First-principles data

According to r²SCAN, orthorhombic Ba4MgN6Si2 in Fddd has a m*_DOS (electrons) of 1.6 m₀, an effective density of states in the conduction band at 300 K of 4.9e+19 cm^-3, an energy difference between the first and second conduction bands of 0.32 eV, an effective mass of holes of 2.1 m₀, a valence-band density-of-states effective mass of 5.7 m₀ and a valence-band effective DOS at 300 K of 3.4e+20 cm^-3.
At the r²SCAN level, orthorhombic Ga2LaMg5 in Immm shows an optical absorption per unit volume of a small spherical particle in water between 400 and 700 nm of 14 μm²/μm³ and an optical absorption per unit volume of a small spherical particle in water between 700 and 1350 nm of 3.9 μm²/μm³.